Calculated properties

Compound	Case	Functional	Remark	Result
wurtzite Al0.67Sc0.33N with B on 16.7% of the cation sites	(0001) film at +1% biaxial strain, one quasi-random Al24Sc16B8N48 cell	DFT (LDA)	not checked against measurements	longitudinal sound velocity v33^D 8.08 km s⁻¹
H3O⁺-assisted cleavage of the Ga–O bond by HF in water for the Ga(OH)F(H2O)-OGa(OH)2(H2O) cluster model of Ga2O3	with 3 extra waters treated explicitly, 1 mol L⁻¹ preassembled etchant, metal first coordinates the incoming group	B3LYP-D4/C-PCM	this method missed its lab check; the metal has fewer neighbors than in many solids, so may react far more easily than its film; the metal may hold too few waters; ωB97M-V's barriers on metals are below measured ones; forms with a further bridge, which can be much lower, were left out	ΔG(lower → upper point) at T = 25 °C using the barrier-determining pair from ωB97M-V 37.8 kJ/mol